We ran rVV10 on a neutral Bi vacancy (site 1 of 2) in trigonal GeBi2Sb2Te7 [P3m1, #156] (48 atoms per supercell, pure elements as reference) and found that its formation energy is 2.19 eV. We ran DFT-PBEsol on a neutral Y vacancy in tetragonal yttrium tetraboride [P4/mbm, #127] (40-atom host supercell, Y-rich regime) (remark: doubtful: it includes the strain energy of another functional's geometry) and found that its formation energy is 5.06 eV. When a neutral Si vacancy (next to 1 Ge and 3 Sn) in SnGe5Si2 [P3m1] (32-atom cell, from the pure elements) is calculated with DFT-PBEsol (remark: doubtful: it includes the strain energy of another functional's geometry), the formation energy is 1.33 eV. When a neutral Si vacancy (site 2 of 2) in tetragonal InSi2TaO8 [I-4m2, #119] (36 atoms per supercell, pure elements as reference) is calculated with MACE-MPA-0 (machine-learned potential), the formation energy is 13.46 eV. When a neutral Ga self-interstitial in CuPt-ordered Ga2PAs [R3m, #160] (28 atoms per supercell, pure elements as reference) is calculated with DFT (LDA) (remark: doubtful: it includes the strain energy of another functional's geometry), the formation energy is 2.41 eV. We ran DFT-PBEsol on a neutral In vacancy (site 2 of 3) in rhombohedral In3GaO6 [R3, #146] (40 atoms per supercell, pure elements as reference) and found that its formation energy is 8.62 eV. When a neutral W vacancy (6-fold site) in monoclinic W2As3 [C2/m, #12] (30-atom host supercell, As-rich regime) is calculated with DFT-PBEsol, the formation energy is 1.47 eV. When a neutral Ru self-interstitial in hexagonal Zr2RuC [P63/mmc, #194] (32 atoms per supercell, pure elements as reference) is calculated with WC (remark: doubtful: it includes the strain energy of another functional's geometry), the formation energy is 0.70 eV. When a neutral Si vacancy (site 3 of 5) in rhombohedral Ge7Si5 [R3, #146] (24-atom host supercell, Ge-rich regime) is calculated with DFT-PBEsol, the formation energy is 2.60 eV. We ran DFT-PBE on a neutral Sn interstitial in Cu2ZnSnS4 [I-4] (32-atom cell, from the pure elements) and found that its formation energy is 2.22 eV. When a neutral As vacancy (site 4 of 6) in monoclinic Ga4ScAlAs6 [Cm, #8] (36 atoms per supercell, pure elements as reference) is calculated with DFT-PBEsol (remark: doubtful: it includes the strain energy of another functional's geometry), the formation energy is 2.69 eV. When a neutral O self-interstitial in tetragonal niobium oxide phosphate [P4/nmm, #129] (28 atoms per supercell, pure elements as reference) is calculated with optB88-vdW (remark: doubtful: it includes the strain energy of another functional's geometry), the formation energy is 1.54 eV.